Simulation summary

O monovacancy near the interface of ZnO(11-20) capped with amorphous Al2O3, 2.1 Å from interface 1 in a-Al2O3, coordinated by 3 Al | HISS (remark: one site in one model; one charge is only metastable; not converged with the cell's size; a lower structure may be missing; the same calculation in HSE06 missed its lab check) | (+2/0) charge transition level above the VBM of ZnO: 4.51 eV